First-principles data

Calculations on a surface Al atom (bonded to 4 O, and to C of the adsorbate; 1.5 Å below the adsorbate-free surface's top heavy atom) beside reacted AlMe3 (split into C2H6Al (on O) and CH3 (on Al)) on Al$_2$O$_3$ (amorphous, 7.2 surface OH per nm²) (adsorption density 0.90 nm⁻²) with r2SCAN+rVV10 (remark: one small patch, and a learned potential made the glass; the surface is metastable, as it has a lower form; other products may be lower) yield a smallest bond length d(Al–O) of 1.90 Å, a longest Al–O bond length of 1.98 Å and a surface–adsorbate Al–C bond length of 1.97 Å.